First-principles data

SevenNet-l3i5 (machine-learned potential) run on AgCoAs2(11-20) (P-3m1), film thickness 7.6 Å finished: surface energy = 0.88 J/m²